Relaxed structures from a DFT study of Ge at the Σ9 (114)[1-10] symmetric tilt grain boundary in fcc Rh

They can include metastable forms and reference structures, such as a clean host or a free molecule. Learned potentials proposed many of the starting structures, and made any amorphous part.

A periodic cell (GeRh215), relaxed in r2SCAN with the first 32 atoms held:
216
Lattice="10.7498 0 0 5.3749 11.4019 0 0 0 24.5042" pbc="T T T"
Rh 3.359 2.843 0.064
Rh 6.047 2.843 0.064
Rh 8.734 2.843 0.064
Rh 11.422 2.843 0.064
Rh 6.047 10.683 0.658
Rh 8.734 10.683 0.658
Rh 11.422 10.683 0.658
Rh 14.109 10.683 0.658
Rh 3.359 6.33 1.08
Rh 6.047 6.33 1.08
Rh 8.734 6.33 1.08
Rh 11.422 6.33 1.08
Rh 2.016 1.375 1.727
Rh 4.703 1.375 1.727
Rh 7.39 1.375 1.727
Rh 10.078 1.375 1.727
Rh 3.359 7.076 22.777
Rh 6.047 7.076 22.777
Rh 8.734 7.076 22.777
Rh 11.422 7.076 22.777
Rh 2.016 0.629 23.424
Rh 4.703 0.629 23.424
Rh 7.39 0.629 23.424
Rh 10.078 0.629 23.424
Rh 4.703 4.982 23.847
Rh 7.39 4.982 23.847
Rh 10.078 4.982 23.847
Rh 12.766 4.982 23.847
Rh 4.703 8.544 24.44
Rh 7.39 8.544 24.44
Rh 10.078 8.544 24.44
Rh 12.766 8.544 24.44
Rh 2.014 4.119 2.227
Rh 4.701 4.12 2.224
Rh 7.389 4.118 2.226
Rh 10.077 4.121 2.224
Rh 6.045 8.622 2.24
Rh 8.733 8.622 2.24
Rh 11.421 8.622 2.239
Rh 14.107 8.622 2.239
Rh 6.048 11.058 3.199
Rh 8.734 11.058 3.199
Rh 11.421 11.057 3.198
Rh 14.109 11.058 3.197
Rh 4.703 6.617 3.374
Rh 7.39 6.618 3.373
Rh 10.078 6.617 3.374
Rh 12.765 6.617 3.375
Rh 3.356 2.26 3.844
Rh 6.045 2.26 3.846
Rh 8.736 2.26 3.846
Rh 11.424 2.261 3.844
Rh 4.701 9.159 4.442
Rh 7.39 9.161 4.444
Rh 10.079 9.159 4.442
Rh 12.765 9.159 4.444
Rh 6.047 4.722 4.649
Rh 8.733 4.721 4.648
Rh 3.358 4.718 4.652
Rh 11.421 4.718 4.652
Rh 2.015 0.367 5.336
Rh 4.701 0.367 5.331
Rh 7.391 0.371 5.328
Rh 10.08 0.367 5.331
Rh 6.046 7.216 5.628
Rh 8.734 7.216 5.627
Rh 11.421 7.217 5.629
Rh 14.109 7.217 5.629
Rh 2.016 2.84 6.135
Rh 4.71 2.843 6.107
Rh 7.39 2.843 6.122
Rh 10.071 2.842 6.107
Rh 6.039 9.86 6.628
Rh 8.741 9.861 6.628
Rh 11.425 9.87 6.629
Rh 14.105 9.869 6.629
Rh 4.697 5.311 6.93
Rh 7.39 5.315 6.926
Rh 10.082 5.311 6.93
Rh 12.765 5.311 6.924
Rh 0.672 0.963 7.602
Rh 3.359 0.963 7.602
Rh 6.046 0.968 7.601
Rh 8.735 0.967 7.601
Rh 4.702 7.928 7.812
Rh 7.391 7.934 7.81
Rh 10.079 7.928 7.812
Rh 12.765 7.921 7.813
Rh 3.368 3.414 8.425
Rh 6.048 3.427 8.396
Rh 8.734 3.427 8.395
Rh 11.414 3.413 8.426
Rh 7.39 10.46 8.874
Rh 10.081 10.473 8.884
Rh 12.765 10.473 8.886
Rh 15.449 10.473 8.884
Rh 6.045 6.037 9.05
Rh 8.735 6.037 9.05
Rh 3.346 6.02 9.066
Rh 11.433 6.021 9.066
Rh 2.017 1.527 10.034
Rh 4.711 1.573 10.031
Rh 7.391 1.57 10.034
Rh 10.072 1.573 10.03
Rh 6.045 8.472 10.015
Rh 8.738 8.472 10.015
Rh 11.424 8.466 10.02
Rh 14.108 8.466 10.02
Ge 2.016 4.25 10.453
Rh 4.751 4.321 10.523
Rh 7.391 4.318 10.523
Rh 10.03 4.32 10.523
Rh 6.046 10.768 11.179
Rh 8.735 10.768 11.179
Rh 11.42 10.765 11.183
Rh 14.111 10.765 11.182
Rh 3.353 6.397 11.598
Rh 6.045 6.419 11.592
Rh 8.736 6.418 11.591
Rh 11.428 6.396 11.597
Rh 3.344 2.92 12.16
Rh 6.042 2.869 12.206
Rh 8.738 2.869 12.206
Rh 11.437 2.92 12.16
Rh 4.708 8.55 12.327
Rh 10.072 8.549 12.327
Rh 12.764 8.541 12.326
Rh 7.39 8.556 12.32
Rh 4.695 0.741 12.899
Rh 7.39 0.731 12.901
Rh 10.085 0.74 12.899
Rh 2.015 0.753 12.892
Rh 7.391 5.091 13.34
Rh 4.709 5.101 13.355
Rh 10.072 5.101 13.354
Rh 12.766 5.117 13.368
Rh 6.047 10.045 13.964
Rh 8.734 10.045 13.964
Rh 11.419 10.043 13.967
Rh 14.111 10.043 13.967
Rh 2.016 2.794 14.482
Rh 4.699 2.793 14.494
Rh 7.391 2.79 14.494
Rh 10.083 2.792 14.494
Rh 6.05 7.297 14.489
Rh 8.733 7.297 14.49
Rh 11.422 7.293 14.488
Rh 14.111 7.294 14.489
Rh 2.015 0.354 15.438
Rh 4.701 0.352 15.443
Rh 7.391 0.351 15.445
Rh 10.08 0.352 15.443
Rh 3.36 4.787 15.639
Rh 6.048 4.79 15.634
Rh 8.734 4.79 15.634
Rh 11.421 4.787 15.639
Rh 4.705 9.149 16.093
Rh 10.078 9.149 16.093
Rh 12.766 9.146 16.088
Rh 7.391 9.151 16.089
Rh 3.359 2.246 16.696
Rh 6.046 2.245 16.695
Rh 8.736 2.245 16.696
Rh 11.422 2.246 16.696
Rh 4.703 6.689 16.908
Rh 7.39 6.688 16.907
Rh 10.077 6.689 16.908
Rh 12.764 6.687 16.908
Rh 6.048 11.034 17.575
Rh 8.732 11.034 17.575
Rh 11.42 11.032 17.575
Rh 14.109 11.032 17.575
Rh 2.016 4.184 17.886
Rh 4.704 4.185 17.885
Rh 7.391 4.185 17.883
Rh 10.077 4.185 17.884
Rh 6.047 8.561 18.376
Rh 8.734 8.561 18.376
Rh 11.421 8.561 18.377
Rh 14.109 8.561 18.377
Rh 2.015 1.53 18.879
Rh 4.702 1.53 18.878
Rh 7.39 1.53 18.874
Rh 10.078 1.529 18.878
Rh 3.36 6.088 19.18
Rh 6.047 6.087 19.179
Rh 8.734 6.087 19.179
Rh 11.421 6.088 19.18
Rh 12.766 10.432 19.849
Rh 7.391 10.432 19.85
Rh 10.079 10.432 19.851
Rh 15.453 10.432 19.852
Rh 3.359 3.468 20.064
Rh 6.047 3.467 20.064
Rh 8.734 3.468 20.063
Rh 11.421 3.468 20.064
Rh 4.702 7.973 20.66
Rh 7.389 7.974 20.661
Rh 10.076 7.973 20.66
Rh 12.764 7.974 20.66
Rh 0.671 0.923 21.131
Rh 3.359 0.923 21.131
Rh 6.047 0.924 21.129
Rh 8.733 0.923 21.129
Rh 4.703 5.364 21.308
Rh 7.39 5.364 21.308
Rh 10.077 5.364 21.308
Rh 12.765 5.364 21.308
Rh 2.015 2.925 22.266
Rh 4.702 2.925 22.266
Rh 7.39 2.925 22.265
Rh 10.077 2.925 22.266
Rh 6.046 9.825 22.28
Rh 8.733 9.825 22.281
Rh 11.42 9.825 22.279
Rh 14.108 9.826 22.279

A periodic cell (GeRh215), relaxed in r2SCAN with the first 32 atoms held:
216
Lattice="10.7498 0 0 5.3749 11.4019 0 0 0 24.5042" pbc="T T T"
Rh 3.359 2.843 0.064
Rh 6.047 2.843 0.064
Rh 8.734 2.843 0.064
Rh 11.422 2.843 0.064
Rh 6.047 10.683 0.658
Rh 8.734 10.683 0.658
Rh 11.422 10.683 0.658
Rh 14.109 10.683 0.658
Rh 3.359 6.33 1.08
Rh 6.047 6.33 1.08
Rh 8.734 6.33 1.08
Rh 11.422 6.33 1.08
Rh 2.016 1.375 1.727
Rh 4.703 1.375 1.727
Rh 7.39 1.375 1.727
Rh 10.078 1.375 1.727
Rh 3.359 7.076 22.777
Rh 6.047 7.076 22.777
Rh 8.734 7.076 22.777
Rh 11.422 7.076 22.777
Rh 2.016 0.629 23.424
Rh 4.703 0.629 23.424
Rh 7.39 0.629 23.424
Rh 10.078 0.629 23.424
Rh 4.703 4.982 23.847
Rh 7.39 4.982 23.847
Rh 10.078 4.982 23.847
Rh 12.766 4.982 23.847
Rh 4.703 8.544 24.44
Rh 7.39 8.544 24.44
Rh 10.078 8.544 24.44
Rh 12.766 8.544 24.44
Rh 2.014 4.119 2.226
Rh 4.702 4.118 2.227
Rh 7.39 4.117 2.228
Rh 10.077 4.119 2.227
Rh 6.046 8.621 2.24
Rh 8.733 8.621 2.239
Rh 11.42 8.621 2.239
Rh 14.108 8.621 2.239
Rh 6.047 11.057 3.199
Rh 8.734 11.057 3.198
Rh 11.422 11.058 3.199
Rh 14.11 11.057 3.198
Rh 4.703 6.616 3.374
Rh 7.39 6.616 3.374
Rh 10.078 6.616 3.374
Rh 12.765 6.616 3.374
Rh 3.358 2.26 3.846
Rh 6.047 2.26 3.849
Rh 8.735 2.259 3.846
Rh 11.422 2.261 3.845
Rh 4.703 9.158 4.443
Rh 7.39 9.158 4.443
Rh 10.078 9.158 4.443
Rh 12.765 9.159 4.443
Rh 3.358 4.718 4.652
Rh 6.046 4.718 4.653
Rh 8.734 4.717 4.651
Rh 11.421 4.719 4.653
Rh 2.014 0.367 5.33
Rh 4.703 0.369 5.329
Rh 7.391 0.368 5.329
Rh 10.08 0.367 5.33
Rh 6.047 7.216 5.629
Rh 8.735 7.214 5.627
Rh 11.421 7.217 5.628
Rh 14.108 7.215 5.627
Rh 2.014 2.84 6.131
Rh 4.702 2.842 6.128
Rh 7.392 2.841 6.128
Rh 10.079 2.84 6.131
Rh 6.047 9.856 6.631
Rh 8.736 9.862 6.627
Rh 11.421 9.868 6.629
Rh 14.108 9.862 6.627
Rh 4.7 5.309 6.927
Rh 7.392 5.309 6.927
Rh 10.08 5.31 6.929
Rh 12.763 5.311 6.929
Rh 0.672 0.961 7.605
Rh 3.362 0.961 7.59
Rh 6.047 0.967 7.601
Rh 8.732 0.961 7.589
Rh 4.697 7.917 7.812
Rh 7.397 7.917 7.812
Rh 10.081 7.922 7.813
Rh 12.762 7.922 7.814
Rh 3.356 3.415 8.418
Rh 6.047 3.423 8.412
Rh 8.739 3.415 8.418
Rh 11.422 3.422 8.418
Rh 7.392 10.463 8.877
Rh 10.078 10.474 8.88
Rh 12.765 10.473 8.88
Rh 15.451 10.463 8.877
Rh 3.354 6.025 9.057
Rh 6.047 6.026 9.052
Rh 8.739 6.026 9.057
Rh 11.421 6.016 9.066
Rh 2.025 1.537 10.015
Rh 10.071 1.536 10.015
Rh 4.703 1.57 10.027
Rh 7.392 1.57 10.027
Rh 6.048 8.462 10.011
Rh 8.737 8.467 10.015
Rh 11.422 8.475 10.014
Rh 14.108 8.467 10.015
Rh 4.695 4.318 10.52
Rh 7.4 4.318 10.52
Rh 10.095 4.283 10.582
Rh 12.749 4.283 10.582
Rh 6.047 10.74 11.172
Rh 8.738 10.757 11.178
Rh 11.422 10.772 11.176
Rh 14.105 10.757 11.178
Rh 3.365 6.414 11.588
Rh 6.047 6.407 11.588
Rh 8.729 6.414 11.588
Rh 11.422 6.42 11.581
Ge 11.421 2.791 12.109
Rh 3.424 2.869 12.212
Rh 6.047 2.869 12.196
Rh 8.67 2.868 12.211
Rh 4.702 8.547 12.324
Rh 7.391 8.546 12.324
Rh 10.077 8.55 12.322
Rh 12.765 8.55 12.322
Rh 4.7 0.719 12.91
Rh 7.393 0.719 12.909
Rh 2.002 0.762 12.866
Rh 10.091 0.761 12.865
Rh 4.702 5.092 13.346
Rh 7.393 5.092 13.346
Rh 10.082 5.139 13.356
Rh 12.763 5.139 13.357
Rh 8.737 10.035 13.977
Rh 11.421 10.034 13.977
Rh 14.106 10.035 13.977
Rh 6.047 10.055 13.953
Rh 1.995 2.819 14.466
Rh 4.698 2.79 14.503
Rh 7.397 2.791 14.502
Rh 10.099 2.818 14.466
Rh 6.048 7.29 14.479
Rh 8.727 7.308 14.514
Rh 11.422 7.294 14.49
Rh 14.118 7.309 14.515
Rh 2.015 0.364 15.427
Rh 4.7 0.352 15.447
Rh 7.394 0.352 15.447
Rh 10.079 0.364 15.427
Rh 3.357 4.794 15.633
Rh 6.047 4.789 15.632
Rh 8.738 4.793 15.633
Rh 11.422 4.801 15.638
Rh 10.077 9.149 16.096
Rh 12.768 9.149 16.096
Rh 4.707 9.152 16.086
Rh 7.389 9.152 16.086
Rh 3.36 2.245 16.699
Rh 6.047 2.245 16.697
Rh 8.733 2.245 16.699
Rh 11.422 2.257 16.683
Rh 4.705 6.691 16.909
Rh 7.387 6.691 16.909
Rh 10.074 6.691 16.915
Rh 12.768 6.691 16.915
Rh 6.046 11.039 17.567
Rh 8.727 11.036 17.573
Rh 11.421 11.034 17.576
Rh 14.115 11.036 17.573
Rh 2.018 4.186 17.884
Rh 4.704 4.188 17.882
Rh 7.39 4.188 17.882
Rh 10.077 4.186 17.884
Rh 6.047 8.566 18.376
Rh 8.733 8.564 18.378
Rh 11.422 8.563 18.377
Rh 14.11 8.563 18.378
Rh 2.012 1.533 18.875
Rh 4.696 1.534 18.872
Rh 7.397 1.533 18.872
Rh 10.081 1.533 18.875
Rh 3.361 6.089 19.181
Rh 6.047 6.091 19.181
Rh 8.733 6.089 19.18
Rh 11.422 6.088 19.181
Rh 7.389 10.435 19.847
Rh 10.077 10.434 19.848
Rh 12.768 10.434 19.848
Rh 15.456 10.434 19.847
Rh 3.359 3.47 20.063
Rh 6.046 3.467 20.063
Rh 8.734 3.471 20.063
Rh 11.421 3.469 20.063
Rh 4.702 7.976 20.662
Rh 7.389 7.977 20.662
Rh 10.076 7.976 20.661
Rh 12.765 7.976 20.661
Rh 0.671 0.925 21.132
Rh 3.359 0.925 21.13
Rh 6.046 0.925 21.122
Rh 8.733 0.925 21.13
Rh 4.704 5.365 21.308
Rh 7.389 5.365 21.308
Rh 10.077 5.365 21.308
Rh 12.765 5.365 21.308
Rh 2.016 2.926 22.266
Rh 4.703 2.925 22.265
Rh 7.39 2.925 22.265
Rh 10.077 2.926 22.266
Rh 6.046 9.827 22.281
Rh 8.733 9.826 22.277
Rh 11.421 9.829 22.277
Rh 14.109 9.826 22.276

A periodic cell (GeRh215), relaxed in r2SCAN with the first 32 atoms held:
216
Lattice="10.7498 0 0 5.3749 11.4019 0 0 0 24.5042" pbc="T T T"
Rh 3.359 2.843 0.064
Rh 6.047 2.843 0.064
Rh 8.734 2.843 0.064
Rh 11.422 2.843 0.064
Rh 6.047 10.683 0.658
Rh 8.734 10.683 0.658
Rh 11.422 10.683 0.658
Rh 14.109 10.683 0.658
Rh 3.359 6.33 1.08
Rh 6.047 6.33 1.08
Rh 8.734 6.33 1.08
Rh 11.422 6.33 1.08
Rh 2.016 1.375 1.727
Rh 4.703 1.375 1.727
Rh 7.39 1.375 1.727
Rh 10.078 1.375 1.727
Rh 3.359 7.076 22.777
Rh 6.047 7.076 22.777
Rh 8.734 7.076 22.777
Rh 11.422 7.076 22.777
Rh 2.016 0.629 23.424
Rh 4.703 0.629 23.424
Rh 7.39 0.629 23.424
Rh 10.078 0.629 23.424
Rh 4.703 4.982 23.847
Rh 7.39 4.982 23.847
Rh 10.078 4.982 23.847
Rh 12.766 4.982 23.847
Rh 4.703 8.544 24.44
Rh 7.39 8.544 24.44
Rh 10.078 8.544 24.44
Rh 12.766 8.544 24.44
Rh 2.015 4.122 2.223
Rh 4.702 4.123 2.224
Rh 7.39 4.123 2.221
Rh 10.077 4.122 2.226
Rh 6.046 8.624 2.24
Rh 8.733 8.625 2.24
Rh 11.421 8.625 2.24
Rh 14.108 8.625 2.241
Rh 6.045 11.06 3.193
Rh 8.737 11.06 3.194
Rh 11.423 11.063 3.199
Rh 14.108 11.063 3.198
Rh 4.702 6.623 3.372
Rh 7.39 6.625 3.373
Rh 10.079 6.623 3.372
Rh 12.765 6.622 3.374
Rh 3.361 2.266 3.842
Rh 6.049 2.27 3.839
Rh 8.732 2.27 3.839
Rh 11.421 2.266 3.842
Rh 4.705 9.166 4.444
Rh 7.39 9.164 4.447
Rh 10.075 9.165 4.444
Rh 12.765 9.166 4.448
Rh 6.048 4.725 4.644
Rh 8.732 4.725 4.644
Rh 3.36 4.726 4.651
Rh 11.42 4.726 4.65
Rh 2.016 0.375 5.317
Rh 4.712 0.375 5.314
Rh 7.391 0.376 5.328
Rh 10.069 0.375 5.314
Rh 6.045 7.221 5.626
Rh 8.736 7.221 5.626
Rh 11.422 7.229 5.626
Rh 14.108 7.229 5.626
Rh 2.016 2.853 6.116
Rh 4.712 2.851 6.121
Rh 7.391 2.85 6.131
Rh 10.069 2.852 6.121
Rh 6.051 9.879 6.631
Rh 8.73 9.879 6.632
Rh 11.419 9.878 6.633
Rh 14.111 9.878 6.633
Rh 4.707 5.331 6.916
Rh 7.39 5.321 6.923
Rh 10.074 5.331 6.916
Rh 12.765 5.326 6.922
Rh 0.663 0.974 7.564
Rh 3.369 0.974 7.563
Rh 6.047 0.975 7.6
Rh 8.735 0.975 7.6
Rh 4.707 7.939 7.813
Rh 7.391 7.926 7.809
Rh 10.075 7.939 7.813
Rh 12.766 7.935 7.814
Rh 3.362 3.446 8.382
Rh 6.043 3.427 8.409
Rh 8.738 3.427 8.409
Rh 11.419 3.447 8.383
Rh 7.391 10.509 8.897
Rh 10.073 10.484 8.886
Rh 12.765 10.493 8.888
Rh 15.458 10.484 8.886
Rh 3.358 6.042 9.056
Rh 6.045 6.033 9.053
Rh 8.736 6.033 9.052
Rh 11.422 6.042 9.056
Ge 2.016 1.591 9.929
Rh 7.392 1.579 10.035
Rh 6.051 8.472 10.016
Rh 8.732 8.472 10.016
Rh 11.419 8.485 10.017
Rh 14.113 8.484 10.017
Rh 4.569 1.57 10.058
Rh 10.213 1.569 10.058
Rh 4.696 4.318 10.525
Rh 7.391 4.308 10.517
Rh 10.085 4.317 10.525
Rh 12.766 4.314 10.518
Rh 6.048 10.738 11.211
Rh 8.733 10.738 11.212
Rh 11.421 10.773 11.182
Rh 14.11 10.773 11.181
Rh 3.359 6.415 11.597
Rh 6.047 6.406 11.588
Rh 8.733 6.406 11.588
Rh 11.421 6.415 11.596
Rh 3.357 2.87 12.215
Rh 6.045 2.861 12.196
Rh 8.734 2.861 12.196
Rh 11.424 2.869 12.214
Rh 4.698 8.538 12.33
Rh 7.39 8.532 12.332
Rh 10.082 8.537 12.33
Rh 12.764 8.555 12.319
Rh 2.015 0.714 12.924
Rh 4.703 0.723 12.921
Rh 7.39 0.723 12.911
Rh 10.076 0.723 12.92
Rh 4.706 5.083 13.343
Rh 7.391 5.075 13.337
Rh 10.075 5.083 13.343
Rh 12.765 5.068 13.334
Rh 6.046 10.025 13.98
Rh 8.734 10.025 13.98
Rh 11.421 10.031 13.979
Rh 14.108 10.031 13.979
Rh 2.016 2.781 14.507
Rh 4.705 2.782 14.503
Rh 7.39 2.781 14.495
Rh 10.077 2.783 14.502
Rh 6.048 7.275 14.489
Rh 8.735 7.275 14.489
Rh 11.422 7.286 14.483
Rh 14.11 7.286 14.483
Rh 2.016 0.336 15.463
Rh 4.703 0.341 15.456
Rh 7.391 0.341 15.453
Rh 10.077 0.341 15.456
Rh 3.358 4.784 15.633
Rh 6.048 4.782 15.634
Rh 8.733 4.782 15.634
Rh 11.423 4.784 15.633
Rh 4.703 9.137 16.101
Rh 7.391 9.134 16.098
Rh 10.08 9.137 16.101
Rh 12.766 9.138 16.098
Rh 3.36 2.236 16.704
Rh 6.046 2.239 16.697
Rh 8.735 2.239 16.697
Rh 11.421 2.236 16.704
Rh 4.701 6.679 16.908
Rh 7.39 6.678 16.91
Rh 10.077 6.678 16.908
Rh 12.764 6.68 16.905
Rh 6.045 11.023 17.584
Rh 8.735 11.023 17.584
Rh 11.422 11.024 17.584
Rh 14.107 11.024 17.584
Rh 2.016 4.179 17.882
Rh 4.703 4.179 17.883
Rh 7.391 4.177 17.885
Rh 10.078 4.179 17.883
Rh 6.047 8.552 18.382
Rh 8.734 8.552 18.382
Rh 11.422 8.553 18.383
Rh 14.109 8.553 18.382
Rh 2.015 1.523 18.884
Rh 4.704 1.522 18.883
Rh 7.39 1.524 18.881
Rh 10.076 1.522 18.883
Rh 3.36 6.081 19.18
Rh 6.047 6.08 19.181
Rh 8.734 6.08 19.181
Rh 11.421 6.081 19.18
Rh 7.391 10.426 19.856
Rh 10.078 10.426 19.857
Rh 12.766 10.427 19.857
Rh 15.453 10.426 19.857
Rh 3.359 3.464 20.063
Rh 6.046 3.464 20.064
Rh 8.734 3.464 20.064
Rh 11.421 3.465 20.063
Rh 4.701 7.968 20.662
Rh 7.389 7.969 20.662
Rh 10.077 7.968 20.663
Rh 12.764 7.968 20.662
Rh 0.671 0.919 21.134
Rh 3.358 0.92 21.133
Rh 6.046 0.919 21.134
Rh 8.734 0.919 21.134
Rh 4.702 5.361 21.309
Rh 7.39 5.361 21.309
Rh 10.078 5.361 21.309
Rh 12.765 5.361 21.309
Rh 2.015 2.923 22.266
Rh 4.702 2.923 22.266
Rh 7.39 2.923 22.266
Rh 10.078 2.923 22.266
Rh 6.046 9.822 22.283
Rh 8.733 9.822 22.283
Rh 11.421 9.822 22.283
Rh 14.108 9.822 22.283

A slab (GeRh215, net moment 4 μB), relaxed in r2SCAN with the first 32 atoms held:
216
Lattice="10.7498 0 0 5.3749 11.4019 0 0 0 37.09" pbc="T T F"
Rh 3.36 7.096 17.914
Rh 6.048 7.096 17.914
Rh 8.735 7.096 17.914
Rh 11.423 7.096 17.914
Rh 2.017 0.627 18.522
Rh 4.704 0.627 18.522
Rh 7.391 0.627 18.522
Rh 10.079 0.627 18.522
Rh 4.704 5.004 19.015
Rh 7.391 5.004 19.015
Rh 10.079 5.004 19.015
Rh 12.767 5.004 19.015
Rh 4.704 8.548 19.587
Rh 7.391 8.548 19.587
Rh 10.079 8.548 19.587
Rh 12.767 8.548 19.587
Rh 3.36 2.859 19.709
Rh 6.048 2.859 19.709
Rh 8.735 2.859 19.709
Rh 11.423 2.859 19.709
Rh 6.048 10.693 20.263
Rh 8.735 10.693 20.263
Rh 11.423 10.693 20.263
Rh 14.11 10.693 20.263
Rh 3.36 6.315 20.772
Rh 6.048 6.315 20.772
Rh 8.735 6.315 20.772
Rh 11.423 6.315 20.772
Rh 2.017 1.376 21.355
Rh 4.704 1.376 21.355
Rh 7.391 1.376 21.355
Rh 10.079 1.376 21.355
Rh 3.349 5.981 6.472
Rh 6.048 5.975 6.497
Rh 8.747 5.981 6.472
Ge 11.422 6.032 6.532
Rh 3.369 3.213 7.39
Rh 6.048 3.24 7.389
Rh 8.726 3.213 7.39
Rh 11.423 3.186 7.392
Rh 4.685 7.892 7.696
Rh 7.41 7.892 7.695
Rh 10.079 7.933 7.714
Rh 12.766 7.934 7.714
Rh 2.022 0.863 7.961
Rh 4.708 0.876 7.966
Rh 7.387 0.877 7.967
Rh 10.073 0.863 7.961
Rh 4.684 5.324 8.559
Rh 7.412 5.324 8.559
Rh 10.091 5.316 8.561
Rh 12.754 5.316 8.56
Rh 6.048 9.93 8.89
Rh 11.423 9.927 8.884
Rh 8.724 9.952 8.899
Rh 14.122 9.951 8.9
Rh 2.018 2.856 9.569
Rh 4.705 2.858 9.578
Rh 7.391 2.858 9.578
Rh 10.079 2.855 9.569
Rh 6.048 7.314 9.883
Rh 8.738 7.313 9.894
Rh 11.423 7.316 9.895
Rh 14.108 7.312 9.894
Rh 2.019 0.307 10.422
Rh 4.707 0.315 10.431
Rh 7.389 0.315 10.431
Rh 10.077 0.307 10.423
Rh 3.372 4.771 10.826
Rh 6.048 4.779 10.805
Rh 8.724 4.771 10.826
Rh 11.423 4.781 10.8
Rh 4.706 9.206 11.218
Rh 7.391 9.206 11.218
Rh 10.078 9.211 11.218
Rh 12.769 9.211 11.218
Rh 11.423 2.228 11.747
Rh 3.357 2.223 11.754
Rh 6.048 2.225 11.756
Rh 8.739 2.223 11.754
Rh 4.705 6.694 12.115
Rh 7.391 6.694 12.115
Rh 10.079 6.69 12.118
Rh 12.766 6.689 12.118
Rh 6.048 11.082 12.636
Rh 8.734 11.079 12.639
Rh 11.423 11.08 12.639
Rh 14.111 11.079 12.639
Rh 2.015 4.152 13.04
Rh 4.701 4.155 13.033
Rh 7.395 4.155 13.033
Rh 10.081 4.151 13.04
Rh 6.048 8.592 13.505
Rh 8.735 8.591 13.504
Rh 11.423 8.592 13.507
Rh 14.111 8.591 13.503
Rh 2.016 1.559 13.975
Rh 4.702 1.557 13.978
Rh 7.393 1.558 13.978
Rh 10.08 1.559 13.975
Rh 3.359 6.082 14.351
Rh 6.047 6.081 14.351
Rh 8.736 6.082 14.351
Rh 11.422 6.082 14.353
Rh 7.392 10.461 14.947
Rh 10.079 10.46 14.947
Rh 12.767 10.46 14.947
Rh 15.455 10.461 14.947
Rh 3.363 3.477 15.216
Rh 6.048 3.48 15.209
Rh 8.733 3.477 15.216
Rh 11.423 3.477 15.216
Rh 4.704 7.989 15.784
Rh 7.392 7.989 15.783
Rh 10.079 7.99 15.784
Rh 12.766 7.99 15.784
Rh 0.673 0.947 16.234
Rh 3.361 0.945 16.236
Rh 6.048 0.947 16.233
Rh 8.735 0.945 16.236
Rh 4.704 5.37 16.477
Rh 7.391 5.37 16.477
Rh 10.078 5.37 16.478
Rh 12.767 5.369 16.478
Rh 2.017 2.936 17.416
Rh 4.704 2.936 17.415
Rh 7.392 2.936 17.415
Rh 10.079 2.936 17.416
Rh 6.047 9.839 17.383
Rh 8.735 9.838 17.385
Rh 11.422 9.839 17.382
Rh 14.109 9.837 17.385
Rh 2.016 4.138 21.917
Rh 4.703 4.139 21.918
Rh 7.391 4.139 21.918
Rh 10.078 4.138 21.916
Rh 6.048 8.629 21.876
Rh 8.735 8.629 21.875
Rh 11.423 8.628 21.876
Rh 14.11 8.629 21.876
Rh 6.047 11.061 22.809
Rh 8.735 11.061 22.809
Rh 11.422 11.061 22.809
Rh 14.109 11.061 22.809
Rh 4.704 6.648 23.067
Rh 7.391 6.648 23.067
Rh 10.078 6.647 23.067
Rh 12.766 6.647 23.067
Rh 3.36 2.278 23.474
Rh 6.047 2.279 23.473
Rh 8.735 2.279 23.473
Rh 11.422 2.278 23.474
Rh 4.704 9.169 24.077
Rh 7.391 9.169 24.077
Rh 10.079 9.169 24.077
Rh 12.766 9.169 24.077
Rh 3.36 4.753 24.35
Rh 8.735 4.753 24.35
Rh 6.048 4.753 24.35
Rh 11.423 4.753 24.35
Rh 2.016 0.362 24.935
Rh 4.704 0.362 24.935
Rh 7.391 0.362 24.935
Rh 10.079 0.362 24.935
Rh 6.047 7.27 25.341
Rh 8.735 7.27 25.34
Rh 11.422 7.27 25.34
Rh 14.11 7.27 25.34
Rh 2.016 2.875 25.753
Rh 4.704 2.875 25.753
Rh 7.391 2.875 25.753
Rh 10.079 2.875 25.753
Rh 6.047 9.843 26.273
Rh 8.735 9.842 26.273
Rh 11.422 9.842 26.273
Rh 14.11 9.842 26.273
Rh 4.704 5.375 26.63
Rh 7.391 5.375 26.63
Rh 10.078 5.375 26.63
Rh 12.766 5.375 26.63
Rh 0.673 0.959 27.148
Rh 3.36 0.958 27.148
Rh 6.048 0.958 27.148
Rh 8.735 0.958 27.148
Rh 4.703 7.887 27.569
Rh 7.39 7.887 27.569
Rh 10.078 7.887 27.569
Rh 12.765 7.887 27.569
Rh 3.36 3.463 27.984
Rh 6.047 3.463 27.984
Rh 8.735 3.464 27.984
Rh 11.422 3.464 27.984
Rh 7.392 10.46 28.474
Rh 10.079 10.46 28.474
Rh 12.766 10.46 28.474
Rh 15.454 10.46 28.474
Rh 3.36 6.037 28.925
Rh 6.048 6.038 28.925
Rh 8.735 6.037 28.925
Rh 11.422 6.038 28.925
Rh 2.017 1.623 29.427
Rh 4.705 1.623 29.427
Rh 7.392 1.623 29.427
Rh 10.079 1.623 29.427
Rh 6.048 8.568 29.725
Rh 8.736 8.568 29.725
Rh 11.423 8.568 29.725
Rh 14.11 8.568 29.725
Rh 2.016 4.142 30.102
Rh 4.704 4.142 30.102
Rh 7.391 4.142 30.102
Rh 10.079 4.142 30.102
Rh 6.048 11.107 30.59
Rh 8.735 11.107 30.59
Rh 11.423 11.107 30.59
Rh 14.11 11.107 30.59
